When tetragonal lanthanum scandium niobium oxide LaScNb₂O₈ in I4̄ is calculated with vdW-DF, the energy of mixing from LaNbO4 and ScNbO4 in the I41/a structure is 50.79 meV/atom.